| crystal | case | functional | remark | lowest-formation-energy charge state with the Fermi level at the valence band edge of amorphous La₂O₃ [e] | stable charge state at the CBM of amorphous La₂O₃ [e] |
|---|---|---|---|---|---|
| O vacancy decorated with NH near the interface of amorphous La₂O₃ on amorphous SiO₂ | d_int = 1.8 Å (in a-La₂O₃, from interface #1) | HSE06 | one site in one model; shallow levels aren't counted; the passivant doesn't stay bonded at the defect; includes a wider rearrangement of the stack; a more oxidized form may be more stable; its depth differs with its charge | 6 | -2 |